Calculated properties

cleavage of the CHF$_2$O–CH$_3$ bond in gas-phase CHF$_2$OCH$_3$ (parent molecule: difluoromethyl methyl ether) was studied in CCSD(T)//ωB97X-D3(BJ) (remark: not checked against measurements), where its bond dissociation energy at 0 K equals 3.92 eV.

Within r2SCAN-D4//ωB97X-D3(BJ), the dissociation of gaseous BS into B and S atoms (remark: not checked against measurements) is found to have a bond dissociation energy at 0 K of 6.11 eV.

the removal of one hydrogen atom from an isolated LaH$_3$ molecule to leave LaH$_2$ was studied in B2GP-PLYP-D3(BJ)//ωB97X-D3(BJ) (remark: not checked against measurements), where its bond dissociation energy at 0 K equals 2.79 eV.

the gas-phase dissociation RhCp(C2Me2)(CO) → RhCp(CO) + MeC≡CMe (C2Me2: 2-butyne) was studied in PBE0-D3(BJ)//ωB97X-D3(BJ) (remark: not checked against measurements; a ground state's spin is unsure), where its bond dissociation energy at 0 K equals 1.94 eV.

the gas-phase dissociation CuCl(SMe2) → CuCl + Me2S was studied in ωB97M-V//ωB97X-D3(BJ) (remark: not checked against measurements), where its bond dissociation energy at 0 K equals 1.70 eV.

the removal of one chlorine atom from an isolated WCl$_2$(OH) molecule to leave WCl(OH) was studied in ωB97M-V//ωB97X-D3(BJ) (remark: not checked against measurements; a ground state's spin is unsure), where its bond dissociation energy at 0 K equals 4.12 eV.

the gas-phase dissociation SbFCl2 → SbCl2 + F was studied in B2GP-PLYP-D3(BJ)//ωB97X-D3(BJ) (remark: not checked against measurements), where its bond dissociation energy at 0 K equals 4.59 eV.

the removal of one fluorine atom from an isolated C$_3$F$_6$ molecule to leave CF$_3$CFCF (parent molecule: hexafluoropropene) was studied in B2GP-PLYP-D3(BJ)//ωB97X-D3(BJ) (remark: not checked against measurements), where its bond dissociation energy at 0 K equals 5.36 eV.

the gas-phase dissociation FeI(CO)3 → FeI(CO)2 + CO was studied in PBE0-D3(BJ)//ωB97X-D3(BJ) (remark: not checked against measurements; a ground state's spin is unsure), where its bond dissociation energy at 0 K equals 0.91 eV.

the splitting of a free WOBr4 molecule into neutral WBr4 and O fragments was studied in r2SCAN-D4//ωB97X-D3(BJ) (remark: not checked against measurements), where its bond dissociation energy at 0 K equals 6.16 eV.

Within B2GP-PLYP-D3(BJ)//ωB97X-D3(BJ), the gas-phase dissociation GeCl3(NEt2) → GeCl3 + NEt2 (remark: not checked against measurements) is found to have a bond dissociation energy at 0 K of 3.15 eV.

Within PBE0-D3(BJ)//ωB97X-D3(BJ), the gas-phase dissociation NMe → N + CH3 (remark: not checked against measurements) is found to have a bond dissociation energy at 0 K of 3.33 eV.

the removal of one chlorine atom from an isolated RuH$_2$Cl molecule to leave RuH$_2$ was studied in r2SCAN-D4//ωB97X-D3(BJ) (remark: not checked against measurements; a species has a lower, rearranged form), where its bond dissociation energy at 0 K equals 3.57 eV.

the gas-phase dissociation Si(nPr)(OMe)3 → Si(nPr)(OMe)2 + OCH3 was studied in PBE0-D3(BJ)//ωB97X-D3(BJ) (remark: not checked against measurements), where its bond dissociation energy at 0 K equals 4.93 eV.

Within PBE0-D3(BJ)//ωB97X-D3(BJ), the gas-phase dissociation AsMe2(iPr) → AsMe(iPr) + CH3 (remark: not checked against measurements) is found to have a bond dissociation energy at 0 K of 2.72 eV.

Within CCSD(T)//ωB97X-D3(BJ), the gas-phase dissociation GaOF → GaF + O (remark: not checked against measurements) is found to have a bond dissociation energy at 0 K of 2.90 eV.